Calculated properties

Formula  Space group  System  Functional  Remark  Result
the aqueous cleavage of the Si-C bond of Si(OH)3-CH3 (a cluster model of a low-k organosilicate) by water  -  no further explicit waters, etchant at 1 mol/L, direct path with no adduct  DLPNO-CCSD(T)/CBS//B3LYP-D4 plus ωB97M-V/SMD solvation  this method missed its lab check  ΔG‡(25 °C, largest rise from reactants or any earlier minimum) 219.8 kJ/mol; common logarithm of the transition-state theory (TST) rate per bond per second in pure water at 25 °C -25.7
Pt2Si  I4/mmm  freestanding [001]-oriented nanowire, 0.77 nm in diameter,, 18-atom Pt12Si6 repeat unit  r²SCAN  magnetic here, unlike the bulk, perhaps spuriously; another spin state competes  largest local magnetic moment on any atom 0.06 Bohr magnetons; minimum local magnetic moment (negative if antiparallel to the largest) 0.00 Bohr magnetons; Σμ_i over all atoms in the 18-atom cell 0.42 Bohr magnetons